corundum (Al$_{2}$O$_{3}$), $\mathrm{N_{O}}$–$\mathrm{Si_{Al}}$ center, charge +1, spin 1/2, about C1 symmetry, nucleus: O with 4 Al at 1.85 to 2.03 Å, 2.72 Å from the atom with the most spin / PBEsol on HSE06 geometries / isotropic ¹⁷O hyperfine coupling a: -8.61 MHz / axial ¹⁷O hyperfine coupling b (A∥ = a + 2b): -8.27 MHz / quadrupole coupling eQVzz/h of ¹⁷O: 2.21 MHz / net spin on the atom (in its Voronoi cell): 0.050 electrons
o-HfO$_{2}$ in #29, $\mathrm{W_{Hf}}$ defect, charge 0, spin 1, about C1 symmetry, nucleus: O with 1 W at 2.10 Å and 3 Hf at 2.15 to 2.25 Å, 2.1 Å from the atom with the most spin / DD-PBE0 on HSE06 geometries (remark: the electron may be partly the host's own) / isotropic ¹⁷O hyperfine coupling a: 1.03 MHz / axial ¹⁷O hyperfine coupling b (A∥ = a + 2b): 2.00 MHz / quadrupole coupling eQVzz/h of ¹⁷O: 1.64 MHz / net spin on the atom (in its Voronoi cell): 0.063 electrons